Simulation summary

| Formula | Space group | Case | Method | Remark | Result | measured |
|---|---|---|---|---|---|---|
| Ca₂CoFeO₆ | P2₁/c, monoclinic | - | r2SCAN+U | - | ρ_calc 4.54 g cm⁻³; electronic density of states at the Fermi level N(EF) 0.02 per eV per atom | - |
| Ho₆PtAu | Amm2, orthorhombic | - | DFT-r2SCAN | - | ρ_calc 10.51 g cm⁻³; E_hull (compound itself excluded from the hull) 52 meV atom⁻¹; electronic density of states at the Fermi level N(EF) 0.90 per eV per atom | - |
| Y2Pt3Ge3Si2 | C2 | - | DFT-r2SCAN | - | ρ_calc 9.60 g cm⁻³; E_hull (compound itself excluded from the hull) 67 meV atom⁻¹; cohesion energy 5.52 eV per atom; electronic density of states at the Fermi level N(EF) 0.25 per eV per atom | - |
| Ba₃Mn₄O₉ | P6̄m2, hexagonal | - | r2SCAN+U | - | V/N 13.4 Å^3/atom | - |
| NaLuHf₂O₆ | R3, rhombohedral | - | G0W0 with spin-orbit coupling | - | theoretical Eg 6.89 eV | - |
| AgInS2 | R-3m | - | DFT-HSE06 | - | theoretical Eg 0.91 eV | AgInS2 (phase not stated): band gap 1.9 eV (300 K, thermal gap) |
| V₂FeH₆ | Fm3̄m, cubic | - | DFT-r2SCAN | - | V/N 6.4 Å^3/atom | - |
| Lu3CuAu2In3 | P-62m | - | DFT-r2SCAN | - | B0 97 GPa | - |
| Sr₂MnReO₆ double perovskite | - | - | DFT-r2SCAN | - | magnetic moment 0.40 μ_B/atom | saturation moment per atom 0.28 μB (double perovskite, 4.2 K, at 5 T) |
| HoAu₃ | Pmmn, orthorhombic | - | DFT-PBE | - | B0 107 GPa | - |
| NiH | Fm-3m | double counting: fixed, kelvin: 600 | PBEsol+DMFT at 600 K with a fixed double counting, paramagnetic | - | gap in the paramagnetic DMFT spectral function 0.0 eV; mass enhancement m*/m from DFT+DMFT 1.6; electronic specific heat coefficient γ per formula unit from dynamical mean-field theory 2.5 mJ/(mol K²); largest long-lived local moment of the paramagnet along a single axis from dynamical mean-field theory 0.1 μB; maximum instantaneous local moment along a single axis (DMFT) 0.98 μB | - |
| Mo₃Fe₉Ga₄Al₂ | Pmmn, orthorhombic | - | DFT (LDA) | - | heat of formation -0.21 eV per atom | - |
| Li₇N₂F | Cm, monoclinic | - | DFT-PBEsol | - | magnetic moment 0.00 μ_B/atom | - |
| Hf₉S | P6̄m2, hexagonal | - | r2SCAN+rVV10 | - | V/N 21.3 Å^3/atom | - |
| CePt₅Al₂ | I4/mmm, tetragonal | - | DFT-r2SCAN | - | V/N 16.3 Å^3/atom | - |
| AgCuF₈ | C2/m, monoclinic | - | DFT-PBE | - | theoretical direct band gap 0.20 eV | - |
| KYbSi₂O₆ | C2/c, monoclinic | - | the free ion's multiplets | - | 300 K effective moment of the f-block ion in the free-ion limit 4.5 μB | - |
| Mg₃Co₄Ge₄ | Immm, orthorhombic | - | DFT-r2SCAN | - | V/N 15.1 Å^3/atom | - |
| LaCeIr4P4 | P4mm | - | DFT-r2SCAN | - | heat of formation -1.14 eV per atom | - |
| Fe₁₂SnN₄ | Im3̄, cubic | - | a learned potential, which relaxed it where DFT didn't | - | MLIP-relaxed volume 11.01 Å^3/atom; formation energy E_f from a purely MLIP-based relaxation 0.091 eV per atom; energy above hull after MLIP-only relaxation 122 meV atom⁻¹ | - |
| CeY₂As₃ | P3̄m1, trigonal | - | DFT-r2SCAN | - | ρ_calc 5.83 g cm⁻³; E_hull (compound itself excluded from the hull) 3 meV atom⁻¹; cohesion energy 5.26 eV per atom; electronic density of states at the Fermi level N(EF) 0.46 per eV per atom | - |
| BaSiOS₂ | Ama2, orthorhombic | - | r2SCAN+rVV10 | - | V/N 23.6 Å^3/atom | - |
| BaZnOTe | P6₃mc, hexagonal | - | HSEsol | - | theoretical direct band gap 2.98 eV; ρ_calc 5.74 g cm⁻³; E_hull (compound itself excluded from the hull) 28 meV atom⁻¹ | - |
| Ti₂MoIr₃Ga₃ | R3̄c, rhombohedral | - | DFT-PBE | - | V/N 14.9 Å^3/atom | - |
| EuGd2TlN | P4/mmm | - | DFT-r2SCAN | - | V/N 24.0 Å^3/atom | - |
| NaMnFeF8 | Imm2 | - | DFT-PBE | - | magnetic moment 0.18 μ_B/atom | - |
| Gd2Ti5Te12 | P-3 | - | r2SCAN+rVV10 | - | heat of formation -0.99 eV per atom | - |
| Cs₃BaClF₄ | I4/mcm, tetragonal | - | DFT-r2SCAN | - | V/N 29.2 Å^3/atom | - |
| CaGdAgF₆ | P6̄, hexagonal | - | DFT-r2SCAN | the magnetic order is undecided | magnetic moment 0.00 μ_B/atom | - |
| KNa₂BP₂ | I4/mmm, tetragonal | - | DFT-r2SCAN | - | theoretical Eg 2.18 eV | - |
| Co₃ZnGe₂ | P6/mmm, hexagonal | - | DFT-r2SCAN | - | heat of formation -0.03 eV per atom | - |
| Tl₃TaSe₄ | P4̄3m, cubic | - | HSEsol | - | theoretical direct band gap 3.85 eV; ρ_calc 3.90 g cm⁻³; E_hull (compound itself excluded from the hull) 65 meV atom⁻¹ | - |